clean Mo(110), reaction C4H10O3P* → C4H9* + HO3P* at a full inhibitor layer of butylphosphonic acid (bound by BuPO3H2 → PC4H10O3* + ½ H2; 5.9 per nm²), 1.54 nm² periodic slab model | r2SCAN+rVV10 (remark: a structure isn't fully relaxed; other bonds change too) | q_Bader of the reacting Mo atom at the transition state 0.69 e | q_Bader of the reacting C atom at the transition state -0.21 e | q_Bader of the reacting P atom at the transition state 2.33 e